First-principles data

hydroxylated (-111) surface of monoclinic HfO2 (2.3 terminal OH/nm², 2.3 bridging OH/nm², 2.3 H2O/nm²), surface Hf atom (bonded to 6 O, and to Cl of the adsorbate; 2.0 Å below the adsorbate-free surface's top heavy atom) beside intact adsorbed SiMe3Cl, coverage 0.76 × 10¹⁴ cm⁻² / r2SCAN ΔSCF on r2SCAN+rVV10 geometries (remark: its lab check passed, but had no case like this; less sure for a transition metal in a compound) / ΔBE(Hf 4f7/2) vs. the substrate peak: 0.32 eV / Hf 4f7/2 BE shift from the substrate line (initial-state part only): 0.23 eV / Hf 4f7/2 final-state shift vs. the substrate line: 0.09 eV